When tetragonal tungsten trioxide in P4/nmm, tetragonal is calculated with GGA-PBEsol, the ΔHf is -2.26 eV/atom. Experimentally, WO3 (monoclinic, P21/c) has a formation enthalpy of -842.7 kJ/mol (298 K).
We ran GGA-PBE on rutile-type nickel fluoride and found that its calculated lowest direct bandgap is 1.348 eV. Experiment gives it a band gap of 9.0 eV.
When NiPd3FeMn3 in Imm2, orthorhombic is calculated with PET-OMat-S (machine-learned potential) (remark: not the ground state), the bulk modulus B is 130 GPa.
When Li2ScTaCo4 in R-3m (on the lattice of Li2ScTaRh4) is calculated with GGA-PBE, the density of states within about 0.2 eV of the Fermi energy is 0.866 states/eV per atom.